Calculated properties

DFT (r2SCAN) run on Br3ClF4Rb2Sc2 (I4mm) (remark: doubtful) finished: me* = 1.75 m_e
PET-MAD-S 1.6 (machine-learned potential) run on MoPt4V (Pmmm) (remark: without LO-TO splitting) finished: highest-frequency Γ mode without LO–TO splitting = 229 cm-1
hybrid DFT (HSE06) run on AgCd2Pt (Pmmm), using the Mg2PtAg cell parameters finished: electronic DOS in a window of about ±0.2 eV centered on the Fermi energy = 0.247 states/eV per atom, average Fermi velocity = 11.52 10⁵ m/s
sX-LDA run on PbCd2SSe2 (P3m1) finished: calculated band-gap energy = 0.71 eV
BEEF-vdW run on AuV (P21/m) finished: electronic DOS in a window of about ±0.2 eV centered on the Fermi energy = 1.038 states/eV per atom, average Fermi velocity = 2.910 10⁵ m/s
DFT (r2SCAN) run on KMgSb (P4/nmm) finished: mean κ_lat (T = 300 K) = 3.798 W m-1 K-1, basal-plane (⊥ c) lattice thermal conductivity at T = 300 K = 4.913 W m-1 K-1, κph ∥ c at 300 K = 1.568 W m-1 K-1, directionally averaged lattice thermal conductivity at 300 K without isotope scattering = 3.866 W m-1 K-1
r2SCAN+rVV10 run on Al8CuRhW2 (P312) finished: calculated band-gap energy = 0.00 eV
BEEF-vdW run on C4MoW3 (Amm2) finished: average volume per atom = 10.5 A^3/atom
PET-MAD-S 1.6 (machine-learned potential) run on As4Ga3In2P (R3m) (remark: without LO-TO splitting) finished: highest-frequency Γ mode without LO–TO splitting = 350 cm-1
rVV10 run on Au4BrCl3Se4 (P1) finished: polycrystalline shear modulus in the Voigt-Reuss-Hill approximation = 8.81 GPa, Young's modulus E in the Hill approximation = 23.47 GPa, highest zone-center phonon frequency of the computed cell = 315.6 cm-1, ΔH_mix relative to AuSeCl (P-1) and AuSeBr (P-1) = 0.543 meV/atom, Poisson's ratio νH in the Hill approximation = 0.331, polycrystalline P-wave velocity = 2.319 km/s
DFT (r2SCAN) run on C2Si2V3W (P3m1) finished: average volume per atom = 11.6 A^3/atom
DFT (LDA) run on BaCa2O6Sr3 (C2/m) (remark: doubtful) finished: hole conductivity effective mass (directional harmonic mean) = 0.764 m_e
DFT (r2SCAN) run on Pb2CdSnSe4 (R-3m) finished: hole conductivity effective mass (directional harmonic mean) = 0.261 m_e
DFT (PBEsol) run on SnGe8Pb3 (Pmm2), at 1.5 GPa finished: electronic DOS in a window of about ±0.4 eV centered on the Fermi energy = 0.172 states/eV per atom
DFT (r2SCAN) run on O3PbSn (C2/m) (remark: doubtful: it includes the strain energy of another functional's geometry) finished: ΔEf = -1.56 eV per atom
DFT (PBEsol) run on BeS (P42/mnm) finished: calculated Eg (direct) = 3.749 eV
MACE-MPA-0 (machine-learned potential) run on AuCl2HK4 (P2/m) finished: polycrystalline shear modulus in the Voigt-Reuss-Hill approximation = 7.80 GPa, Young's modulus E in the Hill approximation = 20.00 GPa, Poisson's ratio νH in the Hill approximation = 0.282, polycrystalline P-wave velocity = 3.047 km/s, shear sound speed (polycrystalline) = 1.678 km/s, Debye temperature from elastic constants = 175.6 K
HSE06+D3(BJ) run on MoNbS8Ta2 (Pmm2) finished: electronic DOS in a window of about ±0.4 eV centered on the Fermi energy = 0.375 states/eV per atom
hybrid DFT (HSE06) run on Ag8Au2InSb (C2/m) finished: highest zone-center phonon frequency of the computed cell = 150.0 cm-1
DFT (PBEsol) run on AlMg2NbO6 (Fm-3m) finished: average volume per atom = 10.8 A^3/atom
DFT (r2SCAN) run on stannite Cu2HgS4Sn, -0.8% uniaxial deformation along [100] finished: unit-cell edge length c = 10.96 Å, ρ = 5.601 g cm⁻³, average nearest-neighbor distance ⟨dNN⟩ = 2.356 Å, d_min(S–first shell) = 2.306 Å, distance from sulfur to the furthest atom in its first coordination sphere = 2.568 Å, ⟨ε⊥⟩ = 0.328 %; vs experiment: unstrained Cu2HgS4Sn (stannite, I-42m): a = 5.576, c = 10.871 Å (300 K); unstrained Cu2HgS4Sn (tetragonal, I-42m): density 5.66 g/cm³ (X-ray density)
HISS run on Mg4NiRh (Cmmm), -2% isotropic strain within the (010) plane finished: calculated band-gap energy = 0.00 eV
optB88-vdW run on AuCaGeZn2 (I4mm) finished: average volume per atom = 19.8 A^3/atom
WC run on Pb4SrY (I-4m2) finished: ΔEf = -0.24 eV per atom